Calculated properties

| Crystal | Space group | Functional | Magnetic moment per atom [μ_B/atom] |
|---|---|---|---|
| lithium gallium selenide (Li5GaSe4) | Pm | HSEsol | 0.00 |